Calculated properties

Formula, Space group, Method, Remark, Result
CsSbSTe, No. 160, DFT-LDA, without LO-TO splitting, highest zone-center phonon frequency 217 cm⁻¹
MoTa2VC3, No. 160, vdW-DF-cx, -, density of states within about 0.2 eV of the Fermi level 0.472 states/eV per atom